NbRu3Co2 [P-6m2]
functional: DFT (LDA)
density of states N(E) averaged over approximately E_F ± 0.2 eV: 1.276 states/eV per atom
spin polarization near the Fermi level: 9.43 %
highest spin moment of any atom: 0.991 Bohr magnetons

Hf2AuC [R3m]
functional: optPBE-vdW
density of states N(E) averaged over approximately E_F ± 0.2 eV: 0.921 states/eV per atom
mean Fermi velocity ⟨v_F⟩: 2.783 10⁵ m/s

CdLaYAl [F-43m]
functional: LDA (VWN)
density of states N(E) averaged over approximately E_F ± 0.2 eV: 0.915 states/eV per atom
mean Fermi velocity ⟨v_F⟩: 2.725 10⁵ m/s

Zr2N [I41/amd], +1.5% biaxial strain in the (001) plane
functional: HSEsol
density of states N(E) averaged over approximately E_F ± 0.2 eV: 0.327 states/eV per atom
total energy per atom referenced to zero strain: 9.035 meV per atom
mean biaxial stress (tension positive): 5.798 GPa

TiHf4AlC2 [P-6m2]
functional: DFT-HSE06
density of states N(E) averaged over approximately E_F ± 0.2 eV: 0.240 states/eV per atom
VRH shear modulus G: 111.4 GPa
VRH-averaged elastic modulus E: 265.8 GPa
elastic constant C11: 307.2 GPa
elastic constant C12: 79.99 GPa
elastic constant C13: 60.23 GPa

LaYRhCu [Amm2]
functional: HISS
density of states N(E) averaged over approximately E_F ± 0.2 eV: 0.521 states/eV per atom
mean Fermi velocity ⟨v_F⟩: 4.965 10⁵ m/s

NiPt5Fe2 [I4/mmm]
functional: DFT-r2SCAN
density of states N(E) averaged over approximately E_F ± 0.2 eV: 0.642 states/eV per atom
spin polarization near the Fermi level: -39.19 %
highest spin moment of any atom: 3.538 Bohr magnetons

V4CrMn [P4/mmm]
functional: SCAN+rVV10
density of states N(E) averaged over approximately E_F ± 0.2 eV: 0.806 states/eV per atom